Computed values

formula & symmetry & case & functional & remark & result \\
\hline
clean α-Al$_{2}$O$_{3}$(0001) surface with an adsorbed Sn_5 cluster & - & lowest-energy isomer identified, without surface reaction & rev-vdW-DF2 & the same calculation in r2SCAN+rVV10 missed its lab check; the flat form isn't level & E$_{b}$ = [n E$_{adatom}$/slab − E$_{cluster}$/slab − (n − 1) E$_{slab}$]/n 0.97 eV; detachment energy of one atom to an isolated adatom 1.05 eV; energy required to break up into separate 3- and 2-atom clusters on the surface 1.29 eV \\
Mg- and Ta-codoped o-ZrO$_{2}$ (Pca2₁), Mg at 3.12% and Ta at 6.25% of the cation sublattice & - & fully relaxed, single Zr$_{29}$Ta$_{2}$MgO$_{64}$ SQS & r2SCAN+rVV10 & - & average Born effective charge of Ta 6.28 e; average Born effective charge of Zr 5.37 e; average Born effective charge of Mg 2.42 e; average Born effective charge of O -2.67 e \\
alpha-quartz SiO$_{2}$(0001) bearing 9.7 geminal silanol groups per square nanometer & - & Hf atom (in Cl3Hf; bonded to 3 Cl, and to 2 O of the surface) of the adsorbed product of the step O-H* + HfCl4 → O-HfCl3* + HCl, coverage = 0.70/nm2 & PBEsol ΔSCF on r2SCAN+rVV10 geometries & not checked against measurements; the product may have lower forms; less sure for a transition metal in a compound & Hf 4f7/2 binding energy shift relative to Hf bonded to 4 Cl in gas-phase HfCl$_{4}$ -1.19 eV \\
the gas-phase reaction WO2Cl2 + HF → WO2FCl + HCl & - & - & transition-state theory on CCSD(T)//PBE0-D3(BJ) & not checked against measurements; the barrier from the reactants' complex may be much higher & log10 of the pseudo-first-order rate constant in s⁻¹ at 100 Pa of co-reactant and 200 °C -2.5; log10 of the pseudo-first-order rate constant in s⁻¹ at 100 Pa of co-reactant and 300 °C -1.6; log10 of the pseudo-first-order rate constant in s⁻¹ at 100 Pa of co-reactant and 400 °C -1.0 \\
electron-impact ion-pair formation from gas-phase FeI$_{2}$(CO)$_{4}$ producing FeI$_{2}$(CO)$_{3}$⁻ and CO⁺ & - & - & PBE0-D3(BJ)//ωB97X-D3(BJ) & not checked against measurements & thermodynamic threshold (T = 0 K) 11.80 eV \\
gaseous WS2 & - & name: tungsten disulfide & PBE0-D3(BJ)//ωB97X-D3(BJ) & not checked against measurements & anion VDE 3.00 eV \\
gas-phase reaction SnMe3F → SnMe3 + F & - & - & PBE0-D3(BJ) & - & initial-state Sn-F bond length for the ligand that is lost 1.945 Å; total Mayer-Wiberg bond order to the leaving ligand 0.57; relaxed force constant of the breaking bond 328 N/m; net Bader charge on the leaving group in the reactant -0.76 e; electronic dissociation energy to unrelaxed fragments 524 kJ mol⁻¹ \\
clean (10$\bar{1}$0) surface of AlN & - & Cl atom (bonded to 2 Al of the surface) of reacted AlCl3 (split into AlCl2 (on Al and N) and Cl (on Al)), coverage = 1.08/nm2 & PBEsol ΔSCF on r2SCAN+rVV10 geometries & its lab check passed, but had no case like this; other products may be lower & Cl 2p3/2 XPS binding energy referred to the vacuum level of the surface before adsorption and calibrated to a single measured peak 203.76 eV \\
the gas-phase reaction VO(OiPr)3 → VO(OH)(OiPr)2 + propene & - & - & transition-state theory on ωB97M(2)//PBE0-D3(BJ) & not checked against measurements & log10 of the first-order rate coefficient at the high-pressure limit, in s⁻¹, at 200 °C -12.5; log10 of the first-order rate coefficient at the high-pressure limit, in s⁻¹, at 300 °C -7.8; log10 of the first-order rate coefficient at the high-pressure limit, in s⁻¹, at 400 °C -4.4 \\
boron-doped wurtzite Ga$_{0.75}$Sc$_{0.25}$N (2.08% of cation sites) & - & cell relaxed to zero stress, single Ga$_{35}$Sc$_{12}$BN$_{48}$ SQS, all units switched together via the layered hexagonal phase & r2SCAN+rVV10 & - & V$_{TS}$ per cation 22.97 Å3; c/a ratio at the transition state 1.361; theoretical band gap E$_{g}$ (at the transition state) 2.08 eV \\
the gas-phase dissociative ionization e⁻ + CrO2F → CrOF + O⁺ + 2 e⁻ & - & - & ωB97M-V//ωB97X-D3(BJ) & not checked against measurements; the double hybrid and the other functionals disagree & thermodynamic threshold (T = 0 K) 18.03 eV \\
SrPtSb & P-6m2 & r2SCAN structure & r2SCAN + SOC + Boltzmann transport with a constant mean free path & the same calculation in r2SCAN missed its lab check; without dispersion, so weakly bound layers or chains may lie too far apart; so anisotropic that a polycrystal's value can lie far from the mean & normal Hall coefficient at 295 K (low field along a, negative for n-type conduction) 3.50 ×10⁻¹⁰ m³/C; ordinary Hall coefficient R$_{0}$ in the low-field limit (T = 295 K, H ∥ c, negative for electrons) 4.29 ×10⁻¹⁰ m³/C; ordinary ⟨R$_{H}$⟩ (295 K, B → 0, orientation average) 3.76 ×10⁻¹⁰ m³/C \\
gas-phase reaction Al(CH3CH(CH3)O)(CH3)2 → AlH(CH3)2 + CH3C(CH3)O & - & - & ωB97M-V//PBE0-D3(BJ) & this method missed its lab check & reaction enthalpy Δ$_{r}$H at T = 298 K 188.5 kJ mol⁻¹ \\
NiSi & #62 & nitrogen trapped by the silicon vacancy, N coordination: 2 Si + 2 Ni, one Ni shifted from Ni site to Si site, includes vacancy creation, N source: NH$_{3}$ (H$_{2}$ evolved), reference for removed Si: pure element & r2SCAN & not checked against measurements & solution energy E$_{sol}$ excluding zero-point energy 3.86 eV; dissolution energy including zero-point vibrational energy 3.46 eV \\
H$_{2}$S/hydroxylated m-ZrO$_{2}$($\bar{1}$11), bridging OH density 4.5 nm⁻² & - & coverage 0.75 per nm², reacted: split into SH (on Zr) and H (on O), 1 S-H bond opened & HSE06-D3//r2SCAN+rVV10 & not checked against measurements; other products may be lower & reactive adsorption energy from the gas (negative if exothermic) -1.36 eV \\
gas-phase dissociative ionization e⁻ + GeEtCl → GeEt⁺ + Cl + 2 e⁻ & - & - & PBE0-D3(BJ)//ωB97X-D3(BJ) & not checked against measurements & thermodynamic threshold (T = 0 K) 10.98 eV \\
otherwise clean Si(001)-(2×1) surface & - & reaction SiH2* → SiH* + H* (decomposition of an adsorbed fragment; the group's H moves to a surface Si atom that is bonded to its site) bridging neighbouring atoms of two dimers in one row (Ge and Ge), surface supercell of 2.36 nm² & RPBE//r2SCAN+rVV10 & not checked against measurements; a state with two lone dangling bonds may have a lower, spin-polarized form & energy change of the reaction -0.02 eV \\
4H-SiC/SiO$_{2}$ heterostructure formed on the polar faces (model no. 4) & - & model's 11 Si atoms bonded to three C and one O in the 4H-SiC in a stack & PBEsol on HSE06 geometries & atoms' shifts narrowly missed their lab check; one small model of the interface; the frozen core made Si's shifts 12% too large in test molecules & mean initial-state Si 2p binding-energy shift (relative to the mean line inside the 4H-SiC) 0.27 eV; lowest initial-state Si 2p binding-energy shift (relative to the mean line inside the 4H-SiC) 0.15 eV; highest initial-state Si 2p binding-energy shift (relative to the mean line inside the 4H-SiC) 0.42 eV \\
antiparallel bilayer of SnS2 with its upper layer shifted 1/6 of the cell's long diagonal from AbC CbA stacking & - & under a vertical pressure of 2 GPa, sites lettered from the bottom, anions in capitals, AbC AcB is at 1/3 & r2SCAN+rVV10 & not checked against measurements & energy (enthalpy) with respect to AbC AcB stacking 105.73 meV per unit cell; vertical separation between the closest atomic planes of neighboring layers 3.174 Å; electrostatic potential offset between vacuum plateaus (top minus bottom) 4.9 mV \\
perovskite phase of BaZrO$_{3}$ & - & (001) film at +2% biaxial strain, space group Fmmm, pseudocubic axes a ≤ b, single domain at 0 K and fixed strain & PBEsol & not checked against measurements; its symmetry isn't settled & large-signal out-of-plane permittivity over ±1 MV/cm 45.3; out-of-plane ΔP at 1 MV/cm 3.92 μC cm⁻²; out-of-plane W$_{st}$ at 1 MV/cm 1.95 J/cm³ \\
an isolated pair of neutral He and Xe atoms & - & lowest electronic state found, head-on collision, by centre-of-mass energy & scalar-relativistic ωB97M-V & the same calculation in r2SCAN missed its lab check on noble gases' repulsion below 80 eV & minimum internuclear distance at a collision energy of 1 eV 2.147 Å; minimum internuclear distance at a collision energy of 3 eV 1.808 Å; minimum internuclear distance at a collision energy of 10 eV 1.404 Å; minimum internuclear distance at a collision energy of 30 eV 1.030 Å; minimum internuclear distance at a collision energy of 100 eV 0.717 Å; minimum internuclear distance at a collision energy of 300 eV 0.4853 Å \\
gaseous AuMe2(PMe3) & - & name: dimethyl(trimethylphosphine)gold & ωB97X-D3(BJ) & - & shortest centre–ligand Au–C bond distance 2.079 Å; center-to-ligand d$_{max}$(Au–C) 2.243 Å; distance between the gold and phosphorus atoms 2.312 Å; C–Au–C angle 93 deg; θ$_{min}$(C–Au–P) 94 deg; maximum bond angle θ(C-Au-P) 173 deg \\
Rh & #225 & stretched along [100], otherwise unconstrained & r2SCAN & run without spin, though a magnetic state lies lower at the highest stress & lateral strain in the [010] direction at 1% elongation -0.3 %; lateral strain in the [010] direction at 2.5% elongation -0.7 %; lateral strain in the [010] direction at 5% elongation -1.3 %; lateral strain in the [010] direction at 7.5% elongation -1.9 %; lateral strain in the [010] direction at 10% elongation -2.5 % \\
amorphous In-Ga-Zn oxide (In:Ga:Zn = 2:1:1) & - & O atom (bonded to 1 In, 1 Ga and 1 Zn at 1.81 to 2.09 Å), defect-free, quenched sample 2 & LAK on r2SCAN geometries & such values missed their lab check; a learned potential made the glass & C_Q(¹⁷O) 5.43 MHz \\